First-principles data

free-standing (101) slab of tetragonal (P42/nmc) HfO₂ with 5 cation layers, orientation given for a 3.6 × 3.6 × 5.2 Å bulk cell, each surface carrying 3 adsorbed H₂O per 45 Å²
functional: LDA on r2SCAN+rVV10 geometries
remark: the same calculation in r2SCAN+rVV10 missed its lab check; it may have no barrier to the lower form; only metastable
surface energy γ (mean of both faces, relative to the crystal and free H2O at 0 K): -0.2 J/m2
average adsorption energy E_ads per H₂O molecule, referenced to the clean slab (negative if favourable): -1.578 eV